Computed values

## MgCo₂P₂ [No. 139], iron substitutional on cobalt, 1/10 substitution
r2SCAN+rVV10 results
density of states N(E) averaged over approximately EF ± 0.4 eV: 0.494 states/eV per atom

## Ti₃VC₂N₂ [No. 123]
BLYP results
density of states N(E) averaged over approximately EF ± 0.4 eV: 0.463 states/eV per atom

## Pt7Ag5 [P2/m]
r²SCAN results
density of states N(E) averaged over approximately EF ± 0.4 eV: 0.795 states/eV per atom

## MnAu₂ [No. 62], molybdenum substitutional on manganese, 1/8 substitution
HSE results
density of states N(E) averaged over approximately EF ± 0.4 eV: 0.298 states/eV per atom
spin polarisation in the vicinity of the Fermi level: 6.59 %
total magnetic moment per cell: 1.652 μB
largest single-site spin moment (m_max): 4.488 μB

## nickel monosilicide [No. 59]
r²SCAN results
density of states N(E) averaged over approximately EF ± 0.4 eV: 0.259 states/eV per atom
isotropic shear modulus μ (Hill approximation): 83.42 GPa
E_VRH: 217.6 GPa
Poisson's ratio (Hill): 0.304
aggregate compressional wave velocity VP: 6.825 km s⁻¹
transverse wave speed cT in a polycrystalline solid: 3.619 km s⁻¹
expt.: NiSi (Pnma): Young's modulus = 132 GPa (average for polycrystalline thin film)

## CaAg2In2 [Fmmm]
r²SCAN results
density of states N(E) averaged over approximately EF ± 0.4 eV: 0.413 states/eV per atom

## LaRhP [I41md], Sr substituting for La, 1 in 10
r2SCAN+SOC results
density of states N(E) averaged over approximately EF ± 0.4 eV: 0.549 states/eV per atom

## Y3Ir2RhZn3 [P-62m]
GGA-PBEsol results
density of states N(E) averaged over approximately EF ± 0.4 eV: 0.493 states/eV per atom
isotropic shear modulus μ (Hill approximation): 40.26 GPa
E_VRH: 108.8 GPa
C11: 168.1 GPa
C12: 85.57 GPa
C13: 109.6 GPa

## Ta₃Nb₂Fe [No. 65], neutral tantalum on the niobium site, 24-atom supercell
GGA-PBEsol results
density of states N(E) averaged over approximately EF ± 0.4 eV: 0.935 states/eV per atom
spin polarisation in the vicinity of the Fermi level: 3.13 %
largest single-site spin moment (m_max): 0.393 μB

## Ni8Si [I4/mmm]
r2SCAN+rVV10 results
density of states N(E) averaged over approximately EF ± 0.4 eV: 0.960 states/eV per atom
spin polarisation in the vicinity of the Fermi level: -56.19 %
largest single-site spin moment (m_max): 0.558 μB

## Mn5Si3-type Zr5Si3 [P63/mcm], Ta substituting for Zr (8-fold site), 1 in 20
optB88-vdW results
density of states N(E) averaged over approximately EF ± 0.4 eV: 0.546 states/eV per atom

## HfTi₃VN₅ [No. 160], iron substitutional on vanadium, 1/4 substitution
optB88-vdW results
density of states N(E) averaged over approximately EF ± 0.4 eV: 0.461 states/eV per atom
spin polarisation in the vicinity of the Fermi level: 6.67 %
total magnetic moment per cell: 5.897 μB
largest single-site spin moment (m_max): 3.153 μB

## SrAg₂BiF₈ [No. 2], neutral fluorine vacancy (next to 1 Ag, 1 Bi and 1 Sr), 36-atom supercell
GGA-PBEsol results
remark: doubtful: the average over energy may be far from the value at the Fermi level itself, and can even change the other way
density of states N(E) averaged over approximately EF ± 0.4 eV: 0.509 states/eV per atom

## Nb₅Pd₂ [No. 139], neutral interstitial hydrogen, 35-atom supercell
r2SCAN+SOC results
density of states N(E) averaged over approximately EF ± 0.4 eV: 0.833 states/eV per atom

## La₃Rh₂In₃ [No. 2]
mBEEF results
density of states N(E) averaged over approximately EF ± 0.4 eV: 0.516 states/eV per atom

## CaPtGa [No. 187], neutral interstitial boron, 36-atom supercell
r²SCAN results
density of states N(E) averaged over approximately EF ± 0.4 eV: 0.510 states/eV per atom

## IrSn2 [Fm-3m], W substituting for Sn, 1 in 16
r²SCAN results
density of states N(E) averaged over approximately EF ± 0.4 eV: 0.345 states/eV per atom

## Ta₂MoSi₂C₅ [No. 156]
MGGAC results
density of states N(E) averaged over approximately EF ± 0.4 eV: 0.411 states/eV per atom

## ScPd₅S [No. 123], neutral sulfur vacancy, 28-atom supercell
r²SCAN results
density of states N(E) averaged over approximately EF ± 0.4 eV: 0.355 states/eV per atom

## LaOs2B2 [Fddd], P substituting for B, 1 in 12
r²SCAN results
density of states N(E) averaged over approximately EF ± 0.4 eV: 0.338 states/eV per atom

## WMoGeSi₃ [No. 123], neutral silicon vacancy (next to 1 Ge, 4 Mo, 4 Si and 1 W), 48-atom supercell
GGA-PBEsol results
density of states N(E) averaged over approximately EF ± 0.4 eV: 0.263 states/eV per atom

## ordered Mg₀.₂Zn₀.₈ [No. 12], aluminum substitutional on zinc (site 1 of 2), 1/24 substitution
GGA-PBEsol results
remark: doubtful
density of states N(E) averaged over approximately EF ± 0.4 eV: 0.300 states/eV per atom

## Sc2Rh4ZnSn [R-3m], In substituting for Zn, 1 in 4
GGA-PBEsol results
density of states N(E) averaged over approximately EF ± 0.4 eV: 0.422 states/eV per atom

## Sc₃RuCoAl₃Ga [No. 174]
DFT-LDA results
density of states N(E) averaged over approximately EF ± 0.4 eV: 0.591 states/eV per atom

## La2CuZn4Al3 [P-4m2]
BLYP results
density of states N(E) averaged over approximately EF ± 0.4 eV: 0.500 states/eV per atom

## TiRh3 [Pm-3m], As substituting for Ti, 1 in 8
HSE results
density of states N(E) averaged over approximately EF ± 0.4 eV: 0.547 states/eV per atom

## SnGe₁₁ [No. 146], silicon substitutional on tin, 1/4 substitution
GGA-PBEsol results
density of states N(E) averaged over approximately EF ± 0.4 eV: 0.083 states/eV per atom

## FGT [No. 194], neutral tellurium vacancy, 36-atom supercell
r2SCAN+D3(BJ) results
density of states N(E) averaged over approximately EF ± 0.4 eV: 0.505 states/eV per atom
spin polarisation in the vicinity of the Fermi level: -4.39 %
total magnetic moment per cell: 42.25 μB
largest single-site spin moment (m_max): 2.870 μB

## ZrIr₂Pd [No. 123], neutral palladium on the zirconium site, 32-atom supercell
r²SCAN results
density of states N(E) averaged over approximately EF ± 0.4 eV: 0.818 states/eV per atom

## HfTiSe₃Te [No. 11], neutral interstitial copper, 24-atom supercell
rev-vdW-DF2 results
density of states N(E) averaged over approximately EF ± 0.4 eV: 0.460 states/eV per atom

## BaRu₂O₈ [No. 2], nitrogen substitutional on oxygen (site 3 of 3), 1/24 substitution
r2SCAN+rVV10 results
density of states N(E) averaged over approximately EF ± 0.4 eV: 0.379 states/eV per atom
spin polarisation in the vicinity of the Fermi level: 83.65 %
total magnetic moment per cell: 5 μB
largest single-site spin moment (m_max): 0.469 μB

## Pt₇Ni₂ [No. 162]
r2SCAN+rVV10 results
density of states N(E) averaged over approximately EF ± 0.4 eV: 0.904 states/eV per atom
spin polarisation in the vicinity of the Fermi level: -28.37 %
largest single-site spin moment (m_max): 1.223 μB